Calculations on the (11-24) surface of Ge3W4Te8I6 (P312) with r2SCAN+rVV10 (remark: perhaps lowered by a distortion) yield a surface energy γ of 0.44 J/m^2. With DFT-r2SCAN, we obtain for LiGa4GeO8 (F-43m) a formation energy per atom of -1.91 eV/atom. Calculations on the (111) surface of Cd4SbP3 (Pc) with DFT-r2SCAN yield a surface energy γ of 0.50 J/m^2. With DFT-PBEsol, we obtain for Fe3NiP10Se2 (P-1) a crystallographic density D_x of 4.92 g/cm^3, an energy above the lowest-energy combination of other phases of 34 meV atom⁻¹ and an electronic DOS g(E_F) of 0.02 per eV per atom. With DFT-r2SCAN, we obtain for a (100)-oriented surface of AgCd3 (Pmmn) an electron work function of 3.93 eV. With DFT-r2SCAN, we obtain for Na2PdH2 (I4/mmm) a theoretical VBM–CBM gap of 0.00 eV. Calculations on MgZn2Se2S (P3m1) (bands: hse06, direction: fastest, kelvin: 300, field: 100, length: 50, mass: 0.1) with ensemble Monte Carlo (on r2SCAN's valleys corrected by HSE06, with an input set by hand) (remark: with an input chosen by hand) yield a mean electron velocity over the first 50 nm of travel (E = 100 kV/cm) of 3.75 10⁷ cm/s and a longitudinal electron mobility (∥ E, Monte Carlo) of 1000 cm²/Vs. With r2SCAN+rVV10, we obtain for PtTeSe (R3m) a net magnetization of 0.00 μ_B/atom. Calculations on tetragonal CeC2 with DFT-r2SCAN yield a crystallographic density D_x of 5.87 g/cm^3, an energy above the lowest-energy combination of other phases of -1 meV atom⁻¹, an atomisation energy per atom of 6.71 eV/atom and an electronic DOS g(E_F) of 0.66 per eV per atom. Experiment gives it a density of 5.56 g/cm³ (X-ray density). With r2SCAN+rVV10, we obtain for the (110) surface of KNaMg2H2F4 (Cmmm) a surface energy γ of 0.73 J/m^2. Calculations on KVCl6 (C2/c) with r2SCAN+rVV10 yield a lowest zone-centre optical mode frequency of 35 1/cm and a highest Γ-point phonon frequency including LO–TO splitting of 389 1/cm. With DFT-r2SCAN, we obtain for a (101)-oriented surface of CeV4O12 (P4/nbm) (remark: perhaps lowered by a distortion) a surface energy γ of 0.41 J/m^2.